Calculated properties

crystal	space group	system	theory	theoretical minimum vertical band gap [eV]
CdHgS2 (cadmium mercury sulfide)	P-4m2	-2.25% (001) biaxial strain	GW (G0W0 from PBE)	0.691
La2YLuO6	P3m1	-2% biaxial strain in the (0001) plane	LDA	3.576
Zn2STe	R3m	-0.8% (0001) biaxial strain	HSE06@PBE	1.116
ScPb2TaO6	Pmm2	+1% biaxial strain in the (001) plane	HSE06	3.821